Q: What does r²SCAN+rVV10 give for CrTe3 in P-31m?
A: The cell volume per atom is 31 A^3/atom.

Task: estimate the r²SCAN+U result for monoclinic Li8Mn3Hf4O15 in No. 8.
Answer: density 6.06 g/cm³ and energy above the convex hull of competing phases 49 meV atom⁻¹